compound  case  theory  remark  principal ⁸⁹Y hyperfine value (smallest in size) [MHz]  principal ⁸⁹Y hyperfine value (middle in size) [MHz]  principal ⁸⁹Y hyperfine value (largest in size) [MHz]
α-aluminum oxide  Y atom occupying an Al lattice site adjacent to interstitial H, charge 0, spin 1/2, about C1 symmetry, nucleus: Y with 6 O at 2.06 to 2.29 Å, part of the defect, 2.78 Å from the atom with the most spin  hybrid DFT (HSE06)  this charge is never the stable one; the isotropic part lacks core polarization  2.04  2.15  2.30